DFT results

Formula  Symmetry  Case  Method  Result
Heusler TiCo2Al  -  Sc dopant on a Ti site, 1 in 8  SevenNet-l3i5 (machine-learned potential)  substitution energy 0.41 eV
orthorhombic CrAsTe (1 0 0) surface  Pca2_1, no. 29  6.3 Å film  HSE06  surface energy 0.62 J/m²